HSE06 gives Ba2SrIrO6 (C2/m) a calculated least direct gap of 1.97 eV. r²SCAN gives In2AsSe (#123) a bulk modulus of 67 GPa. r²SCAN predicts that Mg3NiTi4N8 (#166) has a net moment of 0.00 μB/atom. r2SCAN+rVV10 predicts that SrCa(O2)2 (I41/amd) has a calculated band gap of 3.42 eV. r²SCAN predicts that Sr3CaTa2O9 (#14) has a shear modulus of 74 GPa and a Young's modulus of 189 GPa. r2SCAN+rVV10 predicts that SnSe2 (#166) has a net moment of 0.00 μB/atom. r²SCAN gives the (331) Li2ScMg15Ge9 surface (#22) (remark: on the ScMg8 side of (331), N next to Sc, H to Ge and Mg) an energy of NH3's fragments side by side in r2SCAN of -0.84 eV. r²SCAN gives P3N3F6 (#62) an electronic permittivity by r2SCAN of 2.14. r²SCAN predicts that Cd17Al2Si6O32 (P-1) has a bulk modulus of 116 GPa. r²SCAN gives Sm2Zr2O5SeS (P4/nmm) an energy of formation of -3.33 eV/atom. r2SCAN+rVV10 gives Na2Sr3NdCuZn4Si5 (#160) a shear modulus of 39 GPa and a Young's modulus of 92 GPa. r2SCAN0 gives Mg15NiO16 (P42/mmc) a largest atomic moment of 1.67 μB and a magnetisation of 0.08 T. r²SCAN predicts that MgMoN2 (#187) (elements: metals) has an energy of the cheapest swap of two unlike atoms of 4.98 eV. r2SCAN+rVV10, against HSE06's band edges predicts that a mercury vacancy in Hg3IrBr9 (#147) has a defect's acceptor level, above the valence-band top of 0.75 eV and a defect's deepest level, from the nearer band edge of 1.06 eV. r²SCAN gives the (10-14) face of Ba2TiO3(TeO3) (#146) a surface energy of 0.51 J/m2. r²SCAN predicts that the (11-20) surface of Ni2Sn (P63/mmc) (no spin) has a work function of 4.65 eV. RPA, on RPBE's structures gives the (110) Rh2InGa surface (#225) (sites: 1) an adsorption energy of H in the RPA of -0.29 eV. an optimally tuned hybrid (PBE-based, with a spin-orbit correction) predicts that kotoite-type Cd3(BO3)2 has a calculated excess of the least direct gap over the band gap, by the optimally tuned hybrid of 0.00 eV. r2SCAN+rVV10 predicts that RbBaTaO4 (P4/nmm) has a density of 6.90 g/cm³, an energy above competing phases of -8 meV/atom and a cohesive energy of 6.27 eV/atom. r2SCAN+rVV10 gives Nb4SeS7 (#164) a volume of 19.9 Å³/atom. r2SCANh predicts that TlCuZn14S16 (P3m1) has a calculated band gap of 0.96 eV. r²SCAN predicts that Mg17Si12 (#217) has an energy of formation of 0.14 eV/atom. r²SCAN gives HfSnO4 (#51) a shear modulus of 103 GPa and a Young's modulus of 266 GPa. PBEsol gives TiPtGa (#194) an energy of formation of -0.86 eV/atom.